First-principles data

K₂PbSiTe₄ (C2/m), Al substitutional on Si, 25% Al doping
functional: r²SCAN
density of states within about 0.4 eV of the Fermi level: 0.405 states/eV per atom

orthorhombic dicalcium stannide, (0 0 1) face, 19.2 Å slab
functional: optB88-vdW
remark: doubtful: it includes the strain energy of another functional's geometry
surface energy: 1.04 J/m²

aluminum arsenide (AlAs), (10-10)-oriented film, ≈14-Å-thick layer
functional: HSE06
computed smallest direct gap: 2.340 eV

ordered Sn₀.₁Si₀.₉ (Cm), neutral Sn-on-Si antisite defect (site 9 of 9), calculated in a cell of 30 atoms
functional: LDA
computed gap between filled and empty levels: 0.000 eV